Relaxed structures from a DFT study of S on C's site at the C core of the basal 90° Shockley partial in SiC (P63mc)

They can include metastable forms and reference structures, such as a clean host or a free molecule. Learned potentials proposed many of the starting structures, and made any amorphous part.

The defect in the dipole's cell (C447SSi448, charge +2), relaxed in r2SCAN:
896
Lattice="19.5304 -20.1947 -1.4829 17.7455 20.1947 1.5496 0 0 12.3107" pbc="T T T"
C 7.012 -2.974 -0.096
Si 5.332 -2.279 -0.087
C 19.102 -17.97 -0.012
Si 20.893 -17.341 -0.006
C 20.987 -15.454 0.01
C 15.689 -15.422 -0.004
Si 17.459 -14.797 0.005
Si 22.777 -14.826 0.018
C 17.5 -12.906 0.022
C 22.818 -12.927 0.034
Si 15.736 -12.271 0.019
Si 21.042 -12.285 0.031
Si 26.395 -12.313 0.049
C 10.432 -10.41 0.02
C 15.736 -10.392 0.032
C 21.054 -10.393 0.044
Si 13.963 -9.773 0.029
Si 19.272 -9.759 0.041
C 8.65 -7.954 -0.003
C 13.939 -7.893 0.041
Si 10.422 -7.354 0.026
C 10.413 -5.501 0.041
C 31.806 -5.317 0.034
Si 6.936 -4.863 -0.039
Si 28.175 -4.575 0.04
C 33.725 -2.812 0.009
C 28.166 -2.602 0.006
Si 31.956 -2.149 -0.011
C 26.401 -10.4 0.055
Si 24.621 -9.748 0.053
C 19.25 -7.864 0.055
C 24.615 -7.834 0.065
C 29.97 -7.825 0.054
Si 15.697 -7.257 0.05
Si 21.023 -7.231 0.063
Si 26.398 -7.178 0.068
C 15.646 -5.373 0.068
C 20.969 -5.341 0.081
C 26.382 -5.258 0.081
Si 12.149 -4.82 0.06
Si 17.397 -4.728 0.077
Si 22.738 -4.694 0.092
C 12.104 -2.939 0.095
C 17.288 -2.836 0.096
C 22.623 -2.801 0.12
Si 10.352 -2.414 0.107
Si 15.501 -2.219 0.094
Si 20.798 -2.188 0.109
Si 26.224 -2.076 0.132
C 15.304 -0.332 0.105
C 20.584 -0.305 0.127
Si 13.508 0.288 0.12
Si 18.782 0.322 0.11
Si 24.05 0.369 0.191
C 25.844 -0.22 0.3
C 9.984 -0.58 0.374
C 8.446 -0.55 1.052
Si 4.726 0.372 1.234
C 29.617 -0.194 1.31
C 4.404 -2.921 1.446
Si 7.908 -2.39 1.41
Si 31.403 0.389 1.435
Si 18.237 -17.329 1.526
C 18.329 -15.441 1.542
Si 14.832 -14.772 1.537
Si 20.107 -14.809 1.55
Si 7.771 -7.368 1.528
C 7.785 -5.511 1.503
C 30.992 -2.759 1.539
Si 2.69 -2.241 1.479
Si 34.654 -2.187 1.541
Si 29.202 -2.05 1.506
C 2.978 -0.333 1.483
C 34.873 -0.292 1.506
Si 36.667 0.336 1.527
C 4.981 2.176 1.481
C 31.585 2.277 1.507
Si 6.866 2.734 1.461
Si 33.354 2.886 1.525
Si 28.167 3.023 1.529
C 6.847 4.648 1.509
C 28.182 4.872 1.543
Si 29.95 5.455 1.544
C 8.643 7.222 1.55
C 12.209 9.784 1.549
Si 10.431 10.442 1.543
C 15.794 12.309 1.536
C 21.096 12.277 1.541
Si 17.575 12.923 1.535
Si 22.87 12.866 1.537
Si 12.237 12.975 1.532
C 22.908 14.75 1.514
C 17.633 14.82 1.519
Si 19.416 15.437 1.514
Si 14.087 15.484 1.514
C 19.541 17.344 1.498
Si 17.793 17.988 1.496
C 25.494 -12.956 1.579
C 14.858 -12.889 1.554
C 20.152 -12.915 1.566
Si 13.092 -12.266 1.553
Si 18.382 -12.28 1.563
Si 23.717 -12.296 1.575
C 13.088 -10.398 1.565
C 18.389 -10.393 1.577
C 23.728 -10.394 1.588
Si 11.313 -9.798 1.563
Si 16.613 -9.762 1.574
Si 21.943 -9.755 1.586
Si 27.293 -9.746 1.596
C 11.298 -7.931 1.571
C 16.588 -7.872 1.588
C 21.928 -7.853 1.6
C 27.295 -7.821 1.603
Si 13.055 -7.291 1.583
Si 18.353 -7.242 1.596
Si 23.707 -7.21 1.607
Si 29.076 -7.17 1.592
C 13.018 -5.415 1.603
C 18.296 -5.355 1.614
C 23.665 -5.313 1.625
C 29.089 -5.236 1.58
Si 9.548 -4.913 1.579
Si 14.76 -4.752 1.611
Si 20.057 -4.715 1.624
Si 30.917 -4.659 1.57
Si 25.444 -4.646 1.631
C 9.562 -3.08 1.619
C 14.67 -2.86 1.634
C 19.939 -2.822 1.645
Si 12.902 -2.26 1.636
Si 18.135 -2.202 1.639
C 10.579 2.116 1.591
C 15.953 2.204 1.626
C 21.256 2.228 1.637
C 26.433 2.391 1.638
Si 12.361 2.801 1.606
Si 17.716 2.838 1.625
Si 22.993 2.875 1.641
C 12.266 4.694 1.586
C 17.625 4.727 1.602
C 22.927 4.76 1.608
Si 8.651 5.3 1.551
Si 14.047 5.345 1.589
Si 19.389 5.363 1.602
Si 24.669 5.43 1.595
C 14.003 7.248 1.572
C 19.344 7.256 1.581
C 24.647 7.302 1.577
C 29.957 7.325 1.561
Si 12.216 7.875 1.562
Si 17.564 7.877 1.576
Si 22.873 7.889 1.579
Si 28.183 7.925 1.562
C 17.55 9.769 1.558
C 22.857 9.763 1.563
Si 15.775 10.406 1.552
Si 21.088 10.386 1.558
Si 26.401 10.376 1.561
C 25.352 -2.747 1.668
Si 23.489 -2.158 1.665
C 12.714 -0.369 1.668
C 17.935 -0.317 1.651
C 23.223 -0.28 1.716
Si 10.946 0.222 1.724
Si 16.131 0.311 1.652
Si 21.425 0.337 1.672
Si 26.624 0.545 1.882
Si 8.424 0.234 2.812
Si 28.829 0.551 2.813
Si 6.943 -4.918 3.028
C 6.995 -3.052 2.95
Si 5.249 -2.615 3.025
C 32.231 -0.262 2.987
Si 2.044 0.327 3.003
Si 34.024 0.351 3.037
C 7.849 2.091 2.978
C 2.241 2.206 3.012
C 29.009 2.397 3.047
Si 4.047 2.825 3.015
C 4.135 4.71 3.033
Si 5.944 5.324 3.038
Si 22.043 15.359 3.033
C 16.883 17.359 3.035
C 19.1 -17.973 3.064
Si 20.889 -17.342 3.073
C 20.986 -15.455 3.086
C 15.69 -15.422 3.073
Si 17.46 -14.798 3.083
Si 22.776 -14.824 3.09
C 17.5 -12.907 3.099
C 22.817 -12.926 3.108
Si 15.736 -12.272 3.096
Si 21.042 -12.285 3.107
Si 26.394 -12.314 3.123
C 10.43 -10.408 3.099
C 15.736 -10.392 3.11
C 21.053 -10.393 3.121
C 26.4 -10.4 3.131
Si 13.963 -9.773 3.107
Si 19.273 -9.759 3.119
Si 24.62 -9.748 3.13
C 8.647 -7.945 3.081
C 13.94 -7.892 3.12
C 19.251 -7.864 3.133
C 24.615 -7.834 3.143
C 29.97 -7.825 3.132
Si 10.417 -7.34 3.11
Si 15.698 -7.255 3.129
Si 21.023 -7.231 3.141
Si 26.398 -7.178 3.145
C 10.401 -5.478 3.128
C 15.645 -5.372 3.149
C 31.806 -5.317 3.112
Si 12.135 -4.796 3.138
Si 28.175 -4.575 3.117
C 33.727 -2.812 3.084
C 28.167 -2.602 3.083
Si 10.316 -2.321 3.148
Si 31.957 -2.149 3.065
C 34.203 2.24 3.062
Si 9.65 2.774 3.108
Si 30.766 2.947 3.053
C 9.571 4.668 3.101
C 14.95 4.716 3.136
C 20.283 4.736 3.146
C 25.55 4.834 3.136
C 30.814 4.82 3.078
Si 11.358 5.328 3.118
Si 16.724 5.355 3.136
Si 22.038 5.379 3.143
Si 27.304 5.469 3.093
C 11.326 7.237 3.103
C 16.678 7.253 3.117
C 22 7.266 3.121
C 27.299 7.331 3.1
Si 9.54 7.871 3.09
Si 14.893 7.877 3.11
Si 20.223 7.877 3.118
Si 25.524 7.912 3.112
C 9.539 9.789 3.083
C 14.883 9.775 3.094
C 20.206 9.763 3.1
C 25.513 9.776 3.104
Si 13.106 10.419 3.087
Si 18.435 10.394 3.095
Si 23.739 10.376 3.1
C 13.123 12.33 3.074
C 18.448 12.292 3.078
C 23.738 12.254 3.083
Si 14.913 12.942 3.072
Si 20.221 12.895 3.076
C 14.967 14.84 3.056
C 20.269 14.789 3.058
Si 16.763 15.458 3.054
C 20.969 -5.341 3.159
C 26.382 -5.258 3.159
Si 17.396 -4.727 3.156
Si 22.739 -4.694 3.17
C 12.07 -2.902 3.167
C 17.284 -2.834 3.177
C 22.623 -2.801 3.198
Si 15.494 -2.217 3.179
Si 20.798 -2.188 3.188
Si 26.224 -2.076 3.21
S 5.772 -0.476 3.215
C 10.112 -0.422 3.246
C 15.281 -0.33 3.205
C 20.584 -0.305 3.207
Si 13.472 0.288 3.231
Si 18.782 0.322 3.192
C 13.265 2.18 3.169
C 18.615 2.215 3.169
C 23.872 2.26 3.187
Si 15.043 2.825 3.162
Si 20.366 2.85 3.171
Si 25.574 2.971 3.174
Si 24.051 0.369 3.269
C 25.844 -0.221 3.378
C 7.384 -0.557 4.141
C 29.618 -0.194 4.387
Si 7.742 -2.425 4.517
Si 31.405 0.388 4.512
Si 6.828 2.749 4.517
C 17.998 19.886 4.544
Si 18.237 -17.331 4.606
C 23.658 -15.463 4.631
C 18.329 -15.442 4.62
Si 14.832 -14.772 4.615
Si 20.108 -14.809 4.628
C 14.858 -12.89 4.632
C 20.153 -12.914 4.643
Si 13.092 -12.266 4.63
Si 18.382 -12.28 4.641
C 13.087 -10.397 4.642
Si 11.313 -9.797 4.639
C 11.298 -7.93 4.645
Si 7.769 -7.355 4.617
C 7.771 -5.487 4.6
Si 9.522 -4.855 4.647
Si 30.917 -4.66 4.648
C 4.375 -2.948 4.594
C 30.993 -2.759 4.616
Si 2.659 -2.248 4.572
Si 34.652 -2.188 4.618
Si 29.203 -2.05 4.584
C 2.833 -0.337 4.562
C 34.869 -0.293 4.581
Si 36.661 0.333 4.602
C 4.927 2.183 4.557
C 31.586 2.277 4.584
Si 33.356 2.885 4.602
Si 28.168 3.023 4.606
C 6.834 4.656 4.566
C 28.182 4.872 4.621
Si 8.645 5.294 4.629
Si 29.95 5.455 4.621
C 8.641 7.219 4.628
C 29.956 7.326 4.638
Si 12.214 7.873 4.644
Si 28.183 7.926 4.64
C 12.209 9.782 4.629
C 17.549 9.767 4.636
C 22.857 9.764 4.642
Si 10.431 10.441 4.622
Si 15.775 10.405 4.631
Si 21.086 10.383 4.637
Si 26.4 10.381 4.642
C 15.793 12.308 4.614
C 21.091 12.273 4.62
Si 17.573 12.921 4.613
Si 22.863 12.86 4.619
Si 12.237 12.975 4.61
C 17.631 14.818 4.597
C 22.892 14.752 4.601
Si 19.414 15.429 4.595
Si 14.088 15.483 4.591
C 19.537 17.339 4.573
Si 17.786 17.988 4.569
C 25.493 -12.952 4.654
Si 23.715 -12.295 4.652
C 18.389 -10.393 4.654
C 23.727 -10.394 4.665
Si 16.614 -9.761 4.652
Si 21.943 -9.755 4.664
Si 27.292 -9.747 4.673
C 16.588 -7.872 4.666
C 21.929 -7.853 4.678
C 27.294 -7.821 4.68
Si 13.053 -7.285 4.657
Si 18.353 -7.241 4.674
Si 23.707 -7.21 4.684
Si 29.076 -7.17 4.67
C 13.012 -5.407 4.675
C 18.296 -5.354 4.692
C 23.666 -5.313 4.703
C 29.089 -5.236 4.658
Si 14.752 -4.746 4.687
Si 20.056 -4.714 4.702
Si 25.445 -4.646 4.708
C 9.488 -2.958 4.673
C 14.647 -2.852 4.712
C 19.938 -2.822 4.724
C 25.352 -2.747 4.746
Si 12.866 -2.248 4.72
Si 18.133 -2.201 4.719
Si 23.489 -2.158 4.742
C 17.931 -0.315 4.732
Si 16.124 0.312 4.738
C 10.537 2.125 4.698
C 15.951 2.205 4.708
C 21.256 2.228 4.715
C 26.434 2.391 4.716
Si 12.336 2.788 4.703
Si 17.715 2.838 4.704
Si 22.994 2.875 4.719
C 12.256 4.685 4.667
C 17.624 4.726 4.681
C 22.927 4.761 4.686
Si 14.04 5.34 4.671
Si 19.389 5.362 4.68
Si 24.669 5.431 4.673
C 14 7.245 4.651
C 19.344 7.255 4.659
C 24.647 7.302 4.655
Si 17.563 7.876 4.654
Si 22.872 7.889 4.657
C 12.58 -0.366 4.792
C 23.224 -0.28 4.794
Si 10.719 0.23 4.848
Si 21.426 0.337 4.751
Si 4.518 0.379 4.768
Si 26.625 0.545 4.959
Si 7.211 0.239 5.901
Si 28.831 0.551 5.89
C 19.097 -17.972 6.147
Si 6.905 -4.879 6.131
C 6.94 -3.007 6.082
Si 5.258 -2.294 6.127
Si 31.957 -2.149 6.143
C 5.432 -0.376 6.139
C 32.231 -0.262 6.066
Si 1.988 0.32 6.12
Si 34.023 0.35 6.117
C 7.648 2.092 6.063
C 2.23 2.208 6.096
C 34.203 2.239 6.14
C 29.01 2.397 6.124
Si 4.038 2.858 6.115
Si 30.766 2.947 6.13
Si 5.939 5.331 6.115
Si 14.912 12.942 6.15
C 14.966 14.839 6.133
C 20.259 14.781 6.142
Si 16.761 15.458 6.133
C 16.881 17.359 6.112
Si 20.887 -17.339 6.159
C 20.985 -15.451 6.166
C 15.69 -15.423 6.151
Si 17.461 -14.798 6.161
Si 22.773 -14.817 6.176
C 17.501 -12.907 6.177
C 22.817 -12.92 6.189
Si 15.736 -12.271 6.174
Si 21.041 -12.283 6.186
Si 26.393 -12.314 6.203
C 10.429 -10.408 6.174
C 15.736 -10.392 6.187
C 21.053 -10.392 6.199
C 26.4 -10.4 6.209
Si 13.963 -9.771 6.183
Si 19.272 -9.758 6.197
Si 24.62 -9.748 6.208
C 8.646 -7.945 6.159
C 13.939 -7.891 6.194
C 19.251 -7.863 6.211
C 24.615 -7.834 6.221
C 29.97 -7.826 6.209
Si 10.413 -7.334 6.175
Si 15.697 -7.254 6.205
Si 21.023 -7.231 6.219
Si 26.398 -7.178 6.223
C 10.393 -5.467 6.182
C 15.642 -5.37 6.223
C 20.969 -5.34 6.237
C 26.382 -5.258 6.237
C 31.806 -5.317 6.19
Si 12.13 -4.799 6.213
Si 17.393 -4.725 6.233
Si 22.739 -4.694 6.247
Si 28.176 -4.575 6.195
C 12.055 -2.912 6.243
C 33.727 -2.812 6.163
C 28.167 -2.602 6.161
C 18.615 2.215 6.246
Si 9.551 2.688 6.2
Si 15.036 2.822 6.242
Si 20.367 2.85 6.249
C 9.527 4.62 6.184
C 14.946 4.712 6.215
C 20.283 4.736 6.223
C 25.55 4.834 6.213
C 30.814 4.82 6.156
Si 11.331 5.3 6.197
Si 16.721 5.353 6.215
Si 22.038 5.379 6.22
Si 27.304 5.469 6.17
C 11.314 7.221 6.181
C 16.676 7.251 6.195
C 22 7.266 6.199
C 27.298 7.331 6.177
Si 9.536 7.868 6.169
Si 14.891 7.874 6.189
Si 20.223 7.876 6.196
Si 25.523 7.912 6.19
C 9.538 9.788 6.16
C 14.882 9.773 6.172
C 20.205 9.761 6.178
C 25.513 9.776 6.182
Si 13.105 10.418 6.166
Si 18.433 10.392 6.173
Si 23.739 10.378 6.178
C 13.122 12.329 6.152
C 18.445 12.288 6.156
C 23.738 12.258 6.163
Si 20.216 12.891 6.158
Si 22.03 15.347 6.162
C 17.277 -2.833 6.253
C 22.624 -2.801 6.276
Si 10.292 -2.362 6.262
Si 15.483 -2.215 6.254
Si 20.798 -2.188 6.266
Si 26.225 -2.076 6.288
C 15.257 -0.329 6.278
C 20.584 -0.304 6.284
Si 13.431 0.284 6.311
Si 18.782 0.323 6.269
Si 24.052 0.369 6.346
C 13.259 2.176 6.25
C 23.873 2.26 6.264
Si 25.574 2.971 6.252
C 9.836 -0.533 6.504
C 25.845 -0.221 6.455
C 8.243 -0.567 7.168
C 29.619 -0.194 7.465
Si 7.863 -2.399 7.577
C 2.855 -0.326 7.643
Si 31.405 0.388 7.591
C 4.912 2.187 7.637
Si 6.762 2.782 7.615
C 17.96 19.885 7.638
Si 18.237 -17.329 7.687
C 23.656 -15.467 7.712
C 18.329 -15.441 7.7
Si 14.832 -14.772 7.692
Si 20.108 -14.808 7.708
C 14.858 -12.889 7.709
C 20.153 -12.913 7.722
C 25.491 -12.946 7.737
Si 13.092 -12.265 7.707
Si 18.382 -12.28 7.719
Si 23.715 -12.292 7.733
C 13.086 -10.397 7.718
C 18.389 -10.393 7.732
C 23.726 -10.391 7.744
Si 11.312 -9.796 7.713
Si 16.613 -9.761 7.729
Si 21.942 -9.754 7.742
C 11.296 -7.927 7.714
C 16.588 -7.872 7.742
Si 7.765 -7.355 7.694
Si 13.052 -7.288 7.732
Si 29.076 -7.17 7.747
C 7.771 -5.494 7.673
C 13.011 -5.412 7.748
C 29.089 -5.237 7.736
Si 9.534 -4.902 7.734
Si 30.917 -4.66 7.725
C 4.388 -2.9 7.655
C 30.993 -2.758 7.695
Si 2.667 -2.228 7.654
Si 34.649 -2.187 7.7
Si 29.203 -2.05 7.662
C 34.861 -0.293 7.667
Si 4.649 0.303 7.664
Si 36.649 0.334 7.695
C 31.586 2.276 7.663
Si 33.357 2.885 7.681
Si 28.168 3.023 7.684
C 6.818 4.677 7.656
C 12.244 4.674 7.744
C 28.182 4.872 7.699
Si 8.632 5.29 7.71
Si 14.032 5.334 7.746
Si 29.95 5.455 7.699
C 8.639 7.217 7.706
C 13.996 7.24 7.728
C 19.343 7.255 7.737
C 24.647 7.302 7.732
C 29.956 7.325 7.716
Si 12.209 7.866 7.719
Si 17.563 7.875 7.732
Si 22.873 7.889 7.734
Si 28.182 7.926 7.717
C 12.207 9.778 7.705
C 17.549 9.767 7.715
C 22.856 9.764 7.72
Si 10.43 10.439 7.699
Si 15.774 10.404 7.708
Si 21.085 10.383 7.716
Si 26.4 10.381 7.72
C 15.792 12.307 7.692
C 21.09 12.27 7.699
Si 17.572 12.921 7.693
Si 22.862 12.858 7.704
Si 12.236 12.975 7.688
C 22.887 14.732 7.693
C 17.626 14.817 7.677
Si 19.407 15.432 7.681
Si 14.087 15.483 7.669
C 19.522 17.336 7.663
Si 17.776 17.986 7.655
Si 27.292 -9.748 7.751
C 21.928 -7.853 7.756
C 27.294 -7.821 7.758
Si 18.353 -7.241 7.751
Si 23.707 -7.21 7.762
C 18.295 -5.354 7.768
C 23.666 -5.313 7.78
Si 14.75 -4.747 7.763
Si 20.056 -4.714 7.778
Si 25.445 -4.646 7.786
C 9.54 -3.065 7.777
C 14.643 -2.853 7.786
C 19.937 -2.821 7.8
C 25.353 -2.747 7.823
Si 12.859 -2.255 7.795
Si 18.131 -2.201 7.793
Si 23.49 -2.158 7.82
C 17.928 -0.315 7.805
Si 16.117 0.311 7.807
Si 21.428 0.337 7.827
C 10.511 2.092 7.772
C 15.951 2.203 7.782
C 21.258 2.229 7.792
C 26.434 2.391 7.793
Si 12.317 2.776 7.774
Si 17.714 2.837 7.78
Si 22.994 2.875 7.796
C 17.624 4.726 7.758
C 22.928 4.76 7.763
Si 19.388 5.362 7.757
Si 24.669 5.431 7.751
C 12.558 -0.372 7.867
C 23.226 -0.28 7.871
Si 10.686 0.197 7.966
Si 26.625 0.545 8.037
Si 7.468 0.215 8.895
Si 28.83 0.551 8.967
C 6.995 -2.978 9.14
C 5.593 -0.369 9.098
C 32.23 -0.262 9.147
C 7.682 2.105 9.122
C 19.101 -17.97 9.228
Si 20.892 -17.339 9.232
C 20.986 -15.452 9.247
C 15.689 -15.421 9.229
Si 17.46 -14.797 9.239
C 8.647 -7.949 9.235
Si 6.926 -4.859 9.198
C 33.725 -2.812 9.244
C 28.167 -2.602 9.239
Si 5.312 -2.268 9.162
Si 31.956 -2.149 9.223
Si 2.024 0.323 9.177
Si 34.022 0.351 9.2
C 2.23 2.212 9.178
C 34.203 2.24 9.221
C 29.01 2.397 9.202
Si 4.04 2.841 9.177
Si 30.766 2.947 9.208
C 30.814 4.82 9.233
Si 5.932 5.339 9.201
Si 27.304 5.469 9.248
Si 9.536 7.868 9.246
C 9.538 9.788 9.238
C 14.882 9.772 9.249
Si 13.104 10.417 9.242
C 13.122 12.328 9.229
C 18.449 12.293 9.234
C 23.738 12.251 9.243
Si 14.911 12.941 9.228
Si 20.222 12.901 9.235
C 14.964 14.839 9.212
C 20.269 14.794 9.22
Si 22.043 15.395 9.224
Si 16.759 15.458 9.214
C 16.876 17.358 9.197
Si 22.776 -14.821 9.252
C 17.5 -12.906 9.254
C 22.818 -12.923 9.269
Si 15.736 -12.271 9.251
Si 21.042 -12.284 9.265
Si 26.394 -12.314 9.283
C 10.431 -10.408 9.251
C 15.736 -10.392 9.264
C 21.053 -10.392 9.277
C 26.4 -10.4 9.288
Si 13.963 -9.773 9.26
Si 19.272 -9.758 9.274
Si 24.62 -9.748 9.286
C 13.939 -7.893 9.27
C 19.25 -7.863 9.288
C 24.615 -7.834 9.299
C 29.97 -7.825 9.287
Si 10.419 -7.35 9.257
Si 15.696 -7.255 9.281
Si 21.023 -7.231 9.296
Si 26.398 -7.178 9.301
C 10.405 -5.497 9.27
C 15.643 -5.371 9.298
C 20.969 -5.341 9.314
C 26.382 -5.258 9.314
C 31.805 -5.317 9.268
Si 12.138 -4.814 9.293
Si 17.394 -4.726 9.309
Si 22.739 -4.694 9.324
Si 28.176 -4.575 9.272
C 12.079 -2.927 9.329
C 17.279 -2.834 9.328
Si 10.318 -2.401 9.347
Si 15.486 -2.217 9.327
Si 20.799 -2.188 9.341
C 15.261 -0.331 9.349
Si 18.785 0.323 9.341
C 13.257 2.173 9.319
C 18.617 2.215 9.321
C 23.872 2.259 9.342
Si 9.558 2.698 9.272
Si 15.035 2.82 9.314
Si 20.368 2.85 9.325
Si 25.574 2.971 9.329
C 9.534 4.626 9.262
C 14.945 4.711 9.29
C 20.284 4.736 9.3
C 25.55 4.833 9.291
Si 11.331 5.301 9.275
Si 16.72 5.353 9.291
Si 22.038 5.379 9.298
C 11.315 7.221 9.259
C 16.676 7.251 9.273
C 22 7.266 9.276
C 27.299 7.331 9.255
Si 14.89 7.873 9.265
Si 20.223 7.877 9.274
Si 25.524 7.911 9.267
C 20.206 9.762 9.257
C 25.513 9.774 9.259
Si 18.435 10.396 9.251
Si 23.739 10.376 9.257
C 22.624 -2.801 9.353
Si 26.225 -2.076 9.365
C 20.586 -0.305 9.359
Si 13.435 0.281 9.378
Si 24.052 0.369 9.424
C 25.845 -0.22 9.533
C 9.892 -0.566 9.622
C 8.311 -0.557 10.304
C 29.616 -0.194 10.543
Si 4.752 0.295 10.637
C 7.776 -5.493 10.747
C 4.423 -2.884 10.711
Si 7.894 -2.391 10.652
Si 2.695 -2.225 10.714
Si 29.202 -2.05 10.74
C 2.927 -0.324 10.693
C 34.87 -0.292 10.748
Si 31.402 0.388 10.669
C 4.943 2.18 10.7
C 31.585 2.277 10.741
Si 6.791 2.774 10.68
C 6.828 4.673 10.733
Si 14.086 15.484 10.748
C 19.527 17.339 10.742
Si 17.783 17.99 10.735
C 17.977 19.888 10.719
Si 18.236 -17.328 10.762
C 23.668 -15.475 10.79
C 18.328 -15.439 10.777
Si 14.832 -14.772 10.77
Si 20.107 -14.808 10.785
C 25.495 -12.956 10.818
C 14.858 -12.89 10.787
C 20.152 -12.913 10.8
Si 13.093 -12.267 10.785
Si 18.382 -12.279 10.797
Si 23.717 -12.296 10.811
C 13.089 -10.399 10.797
C 18.389 -10.393 10.81
C 23.728 -10.394 10.822
Si 11.315 -9.801 10.793
Si 16.613 -9.761 10.807
Si 21.943 -9.755 10.819
Si 27.292 -9.746 10.829
C 11.301 -7.937 10.797
C 16.587 -7.872 10.82
C 21.928 -7.853 10.833
C 27.294 -7.821 10.836
Si 7.767 -7.356 10.767
Si 13.056 -7.295 10.811
Si 18.352 -7.242 10.828
Si 23.707 -7.21 10.84
Si 29.076 -7.17 10.825
C 13.02 -5.421 10.828
C 18.296 -5.355 10.845
C 29.088 -5.236 10.814
Si 9.543 -4.916 10.813
Si 14.757 -4.751 10.841
Si 30.916 -4.66 10.803
C 30.992 -2.759 10.773
Si 34.652 -2.186 10.779
Si 36.665 0.335 10.769
C 10.531 2.087 10.842
Si 12.33 2.778 10.846
Si 33.355 2.886 10.759
Si 28.168 3.023 10.762
C 12.25 4.677 10.82
C 17.626 4.727 10.834
C 22.927 4.76 10.841
C 28.182 4.872 10.776
Si 8.639 5.294 10.785
Si 14.036 5.337 10.823
Si 19.389 5.363 10.834
Si 24.669 5.43 10.828
Si 29.95 5.455 10.776
C 8.641 7.22 10.784
C 13.998 7.242 10.806
C 19.344 7.256 10.815
C 24.647 7.301 10.809
C 29.957 7.326 10.793
Si 12.211 7.869 10.796
Si 17.564 7.877 10.808
Si 22.872 7.888 10.812
Si 28.183 7.926 10.794
C 12.208 9.78 10.782
C 17.55 9.769 10.792
C 22.856 9.762 10.797
Si 10.43 10.44 10.776
Si 15.775 10.406 10.785
Si 21.088 10.387 10.792
Si 26.399 10.379 10.796
C 15.794 12.308 10.769
C 21.095 12.277 10.776
Si 17.574 12.924 10.77
Si 22.867 12.873 10.776
Si 12.236 12.975 10.765
C 17.63 14.819 10.755
C 22.9 14.754 10.758
Si 19.413 15.438 10.755
C 23.665 -5.313 10.858
Si 20.056 -4.715 10.855
Si 25.444 -4.646 10.864
C 9.558 -3.082 10.862
C 14.66 -2.858 10.865
C 19.939 -2.822 10.876
C 25.352 -2.747 10.901
Si 12.882 -2.26 10.874
Si 18.135 -2.202 10.868
Si 23.489 -2.158 10.897
C 12.602 -0.374 10.944
C 17.939 -0.317 10.876
C 23.224 -0.28 10.948
Si 16.136 0.311 10.873
Si 21.426 0.337 10.904
C 15.956 2.204 10.854
C 21.256 2.228 10.87
C 26.433 2.391 10.871
Si 17.718 2.838 10.855
Si 22.994 2.875 10.874
Si 10.742 0.186 11.05
Si 26.624 0.545 11.116
Si 7.557 0.226 11.979
Si 28.829 0.551 12.046
C 5.655 -0.374 12.153
C 32.23 -0.262 12.223
Si 2.068 0.324 12.225
C 7.719 2.106 12.195
Si 4.061 2.842 12.233
Si 34.022 0.352 12.275
C 2.251 2.208 12.254
C 34.202 2.241 12.298
C 29.009 2.398 12.28
Si 9.594 2.712 12.339
Si 30.765 2.947 12.286
C 9.546 4.635 12.336
C 30.813 4.821 12.311
Si 5.948 5.324 12.282
Si 27.304 5.469 12.325
C 11.319 7.227 12.337
C 16.679 7.253 12.349
C 27.299 7.331 12.332
Si 9.538 7.872 12.322
Si 14.893 7.876 12.341
Si 25.523 7.91 12.344
C 9.539 9.79 12.316
C 14.883 9.774 12.326
C 20.207 9.763 12.334
C 25.513 9.772 12.336
Si 13.106 10.419 12.319
Si 18.437 10.397 12.328
Si 23.74 10.377 12.332
C 13.122 12.33 12.306
C 18.452 12.295 12.311
C 23.74 12.253 12.315
Si 14.912 12.942 12.305
Si 20.227 12.906 12.31
C 14.965 14.84 12.29
C 20.279 14.8 12.294
Si 22.057 15.405 12.286
Si 16.761 15.459 12.29
C 16.88 17.36 12.275
C 13.28 2.18 12.388
C 18.615 2.214 12.4
C 23.872 2.26 12.42
Si 15.049 2.827 12.388
Si 20.367 2.849 12.403
Si 25.574 2.971 12.407
C 14.953 4.717 12.366
C 20.283 4.736 12.378
C 25.55 4.834 12.369
Si 11.342 5.31 12.35
Si 16.725 5.356 12.367
Si 22.038 5.378 12.376
C 22 7.265 12.354
Si 20.224 7.878 12.351
C 18.012 19.887 13.794
